Simulation summary

With RPBE, we obtain for L12 Al3Sc Σ5 (310)[001] STGB containing Ti substituted for Al (solute coverage 0.95 atoms/nm²) (remark: not checked against measurements) a segregation energy from the same sort of site in bulk Al3Sc (negative if bound) (most stable site) of -1.26 eV.